First-principles data

monoclinic hafnia in P2₁/c, indium-vacancy pair (In(Hf)–V(O)), charge -2, spin 1/2, on the O site with 3 Hf at a mean 2.08 Å, about C1 symmetry, nucleus: Hf with 7 O at 2.04 to 2.26 Å, 3.57 Å from the atom with the most spin by HSE06 (remark: hardly checked against measurements for such a metal; the orbital term is left out, and may be large; the isotropic part lacks core polarization) → isotropic component of the ¹⁷⁷Hf hyperfine tensor 10.2 MHz, dipolar ¹⁷⁷Hf hyperfine coupling constant T (A∥ = a_iso + 2T) -0.34 MHz